Computed values

With r2SCAN meta-GGA, we obtain for LiBr·H₂O (space group #63) an averaged Li self-IFC of 36 N/m, an averaged O self-IFC of 561 N/m, an averaged H self-IFC of 267 N/m and an averaged Br self-IFC of 41 N/m. Calculations on ordered Mg₀.₂₅Cd₀.₂₅Zn₀.₅O (space group #121) with r2SCAN meta-GGA yield an averaged Mg self-IFC of 218 N/m, an averaged Cd self-IFC of 164 N/m, an averaged Zn self-IFC of 162 N/m and an averaged O self-IFC of 193 N/m.